Ba2MnSnO6 [Fm-3m] | r²SCAN+U | tin 5p occupation number per atom: 0.9 | occupied Sn 5p band centre relative to the VBM: -4.20 eV | oxygen 2p occupation number per atom: 5.2 | occupied O 2p band centre relative to the VBM: -1.95 eV
ThSbTe [P4/nmm] | r²SCAN+rVV10 | real permittivity ε′ at 633 nm: 9.1 | ε″(633 nm): 5.7
LiAcTeO5 [C2/c] | hybrid DFT (HSE06) | calculated min. direct gap: 4.70 eV | calculated SOC-corrected band gap: 4.54 eV | calculated lowest direct energy gap with spin–orbit effects: 4.68 eV
LaYInAl [F-43m] | DFT (r2SCAN) | interband ε2 at 0.5 eV: 7.6 | interband ε2 at 0.75 eV: 23 | interband ε2 at 1 eV: 30 | interband ε2 at 1.25 eV: 47 | interband ε2 at 1.5 eV: 42 | interband ε2 at 2 eV: 25
MgMnSc4S8 [R3m] | DFT (r2SCAN) | average spin moment per Mn atom including induced moments: 5 μB
CeS3 [Cmcm] | r²SCAN+rVV10 | conduction-band mass along the layers: 11 m_0 | electron DOS effective mass: 28 m_0 | conduction-band effective DOS at 300 K: 3.8e+21 per cm³ | energy offset of the second conduction band from the first: 0.00 eV | valence-band hole effective mass: 2.7 m_0 | intralayer hole effective mass: 1.9 m_0
Ni2RhPd [I4/mmm] | DFT (r2SCAN) | average Ni Bader charge: 0.23 e | average Rh Bader charge: -0.18 e | average Pd Bader charge: -0.28 e
C32H34N2O2S2 [P-1] | hybrid DFT (HSE06) | calculated band gap Eg: 1.1 eV
TlCuScS3 [P2_1/m] | DFT (r2SCAN) | unscreened Drude plasma energy: 1.91 eV | lowest of the three principal unscreened plasma energies: 1.04 eV | lowest volume plasmon energy Ep: 8.25 eV | percentage of solar radiation absorbed by an opaque slab: 75 % | VLT (10 nm film): 74 % | hyperbolic window width: 0.00 eV
Cs2RbPbBr5 [Immm] | DFT (r2SCAN) | r2SCAN Eg w/o SOC: 3.04 eV
Zr2Zn2Ga [Cmmm] | DFT (r2SCAN) | elastic constant C44: 58.2 GPa | elastic constant C55: 87.5 GPa | elastic constant C66: 88.6 GPa
Rb2FeCl2F2 [C2/m] | r²SCAN+U | electron DOS effective mass: 0.59 m_0 | conduction-band effective DOS at 300 K: 1.1e+19 per cm³ | energy separation to the next conduction band of the same spin: 0.20 eV | opposite-spin CB edge relative to the overall CB minimum: 0.31 eV | valence-band hole effective mass: 29 m_0 | density-of-states mass md* for holes: 20 m_0